{"compound": "Mg₃RhAl₃Si₂", "space_group": "P6̄2m", "system": "(101̄0) slab, 17.4 Å thick film", "method": "r2SCAN+SOC", "remark": "doubtful: it includes the strain energy of another functional's geometry", "surface energy [J/m2]": 1.01}
{"compound": "TiNi₂Ga", "space_group": "P4/mmm", "system": "(110) slab, 6.4 Å thick film", "method": "HSE12+SOC", "remark": "doubtful: it includes the strain energy of another functional's geometry", "surface energy [J/m2]": 1.56}